| Crystal | Theory | Remark | Result |
|---|---|---|---|
| non-crystalline indium zinc aluminum gallium oxide (In0.33Zn0.3Al0.23Ga0.14O1.35) | r2SCAN meta-GGA | a learned potential made the glass | static relative permittivity εr 12.6 |
| non-crystalline C-Si-B-O (38 at.% Si, 13 at.% B and 6 at.% O, balance C, 2.226 g/cc) | r2SCAN with HSE06's shift | a learned potential made the glass; this method failed a lab check: refractive index | refractive index (633 nm) 2.568 |
| non-crystalline aluminum lutetium hafnium oxide (Al0.51Lu0.41Hf0.08O1.54) | r2SCAN+rVV10 | a learned potential made the glass | mass density (ρ) 6.479 g/cc; modulus of elasticity in tension 129 GPa; average number of nearest neighbors per cation 5.28; average bond length 2.037 angstrom; formation energy per atom -3.49 eV/atom |
| non-crystalline zirconium titanium silicon yttrium oxide (Zr0.44Ti0.24Si0.17Y0.15O1.925) | r2SCAN with HSE06's shift | a learned potential made the glass | computed Tauc-plot optical bandgap 4.48 eV; refractive index (633 nm) 2.072 |
| non-crystalline Zn-Al-In-O (cation ratio Zn:Al:In = 80:15:5) | r2SCAN meta-GGA | a learned potential made the glass | static relative permittivity εr 11.2 |
| amorphous As27Se73 | r2SCAN with HSE06's shift | a learned potential made the glass | refractive index (1550 nm) 2.790 |
| non-crystalline (Ti0.62Zr0.38)O2 | r2SCAN meta-GGA | a learned potential made the glass | static relative permittivity εr 28.2 |
| amorphous Zn80W14In6 oxide | r2SCAN+rVV10 | a learned potential made the glass | mass density (ρ) 6.186 g/cc; modulus of elasticity in tension 82.6 GPa; average number of nearest neighbors per cation 4.50; average bond length 1.981 angstrom; formation energy per atom -1.74 eV/atom |
| non-crystalline ITZO (In:Zn:Sn = 63:21:16) | r2SCAN with HSE06's shift | a learned potential made the glass | refractive index (633 nm) 2.139 |
| a-Fe-B-Ta (20 at.% B and 18 at.% Ta, balance Fe) | r2SCAN meta-GGA | a learned potential made the glass | mass density (ρ) 9.910 g/cc; average bond length 2.546 angstrom; formation energy per atom 0.0116 eV/atom |
| non-crystalline silicon magnesium oxide (Si0.65Mg0.35O1.65) | r2SCAN+rVV10 | a learned potential made the glass | mass density (ρ) 2.579 g/cc; modulus of elasticity in tension 82.0 GPa; average number of nearest neighbors per cation 4.22; average bond length 1.775 angstrom; formation energy per atom -2.96 eV/atom |
| amorphous B53P26Si21 oxide | r2SCAN+rVV10 | a learned potential made the glass | mass density (ρ) 2.239 g/cc; modulus of elasticity in tension 47.6 GPa; average number of nearest neighbors per cation 3.59; average bond length 1.481 angstrom; formation energy per atom -2.53 eV/atom |
| non-crystalline B0.229C0.771:H (30 at.% H, 2.234 g/cc) | r2SCAN+rVV10 | a learned potential made the glass | modulus of elasticity in tension 262 GPa; average atomic coordination 3.74; average bond length 1.551 angstrom; formation energy per atom 0.272 eV/atom; P 10 GPa |
| amorphous In95W5 oxide | r2SCAN with HSE06's shift | a learned potential made the glass | computed Tauc-plot optical bandgap 2.38 eV; refractive index (633 nm) 2.152 |
| non-crystalline Sb-As-Te-Se (27 at.% As, 27 at.% Te and 14 at.% Se, balance Sb) | r2SCAN with HSE06's shift | a learned potential made the glass; this method failed a lab check: Tauc gap, between like materials | computed Tauc-plot optical bandgap 0.698 eV |
| non-crystalline Te-S-Ga (25 at.% S and 22 at.% Ga, balance Te) | r2SCAN+rVV10 | a learned potential made the glass | mass density (ρ) 4.889 g/cc; modulus of elasticity in tension 24.9 GPa; average atomic coordination 2.71; average bond length 2.546 angstrom; formation energy per atom -0.270 eV/atom |
| non-crystalline indium silicon tin zinc oxide (In0.37Si0.26Sn0.2Zn0.17O1.645) | r2SCAN meta-GGA | a learned potential made the glass | static relative permittivity εr 11.9 |
| non-crystalline Si-Zr-Mg-O (cation ratio Si:Zr:Mg = 80:15:5) | r2SCAN+rVV10 | a learned potential made the glass | mass density (ρ) 2.660 g/cc; modulus of elasticity in tension 76.2 GPa; average number of nearest neighbors per cation 4.25; average bond length 1.726 angstrom; formation energy per atom -3.04 eV/atom |
| amorphous Sb30Ge17Te34Se19 | r2SCAN meta-GGA | a learned potential made the glass | static relative permittivity εr 36.5 |
| amorphous Si58La37Ti5 oxide | r2SCAN meta-GGA | a learned potential made the glass | formation energy per atom -3.252 eV/atom |
| non-crystalline Hf-La-O (cation ratio Hf:La = 82:18) | r2SCAN meta-GGA | a learned potential made the glass | static relative permittivity εr 21.5 |
| non-crystalline indium tin silicon oxide (In0.47Sn0.31Si0.22O1.765) | r2SCAN+rVV10 | a learned potential made the glass | mass density (ρ) 5.769 g/cc; modulus of elasticity in tension 98.1 GPa; average number of nearest neighbors per cation 5.29; average bond length 2.033 angstrom; formation energy per atom -2.03 eV/atom |
| non-crystalline yttrium tantalum titanium oxide (Y0.39Ta0.36Ti0.25O1.985) | r2SCAN with HSE06's shift | a learned potential made the glass | computed Tauc-plot optical bandgap 4.60 eV; refractive index (633 nm) 2.125 |
| amorphous Ga11Ge8Te81 | a learned potential | - | mass density (ρ) 5.461 g/cc; atomic number density 28.15 atoms/nm³; average coordination number Z 2.629 |
| non-crystalline Si17.2Al9.4Zr9.4Sr4.9O33.1N26 | r2SCAN+rVV10 | a learned potential made the glass | mass density (ρ) 3.761 g/cc; modulus of elasticity in tension 123 GPa; average number of nearest neighbors per cation 4.84; average bond length 2.022 angstrom; formation energy per atom -2.36 eV/atom |
| amorphous Al80Si13B7 oxynitride with 50% N | r2SCAN+rVV10 | a learned potential made the glass | mass density (ρ) 3.094 g/cc; modulus of elasticity in tension 202 GPa; average number of nearest neighbors per cation 4.16; average bond length 1.818 angstrom; formation energy per atom -2.15 eV/atom |
| non-crystalline Zr23.4La16.9O34.6N25.1 | r2SCAN with HSE06's shift | a learned potential made the glass | computed Tauc-plot optical bandgap 3.12 eV; refractive index (633 nm) 2.451 |
| non-crystalline La19.5Si19.1Ti2O35.7N23.8 | r2SCAN meta-GGA | a learned potential made the glass | computed bandgap with tail states 3.01 eV |
| non-crystalline Zr-Y-O (cation ratio Zr:Y = 78:22) | r2SCAN+rVV10 | a learned potential made the glass | mass density (ρ) 5.280 g/cc; modulus of elasticity in tension 122 GPa; average number of nearest neighbors per cation 6.37; average bond length 2.166 angstrom; formation energy per atom -3.70 eV/atom |
| non-crystalline Si16.2La13.2Ta8.3O41.1N21.2 | HSE06 hybrid DFT | a learned potential made the glass | computed bandgap with tail states 3.78 eV |
| amorphous In66Al34 oxide | r2SCAN+rVV10 | a learned potential made the glass | mass density (ρ) 5.741 g/cc; modulus of elasticity in tension 116 GPa; average number of nearest neighbors per cation 5.21; average bond length 2.046 angstrom; formation energy per atom -2.26 eV/atom |
| amorphous Ge39As26Se35 | r2SCAN with HSE06's shift | a learned potential made the glass; this method failed a lab check: Tauc gap, between like materials | computed Tauc-plot optical bandgap 0.772 eV |